[HSE06 hybrid DFT] ordered Ga₀.₇₅Al₀.₂₅P [P4̄3m], substitutional Au on the Al site (Au_Al), alloy with ordered site occupancies: closest gold–phosphorus distance, charge state +1 = 2.36 Å, distance of the Au atom from the lattice site, charge +1 = 0.19 Å, closest gold–phosphorus distance, charge state -2 = 2.40 Å, distance of the Au atom from the lattice site, charge -2 = 0.01 Å
[HSE06 hybrid DFT] InAlP2 [P-4m2], interstitial Au: closest gold–phosphorus distance, charge state +1 = 2.36 Å, closest gold–phosphorus distance, charge state 0 = 2.29 Å, closest gold–phosphorus distance, charge state -1 = 2.30 Å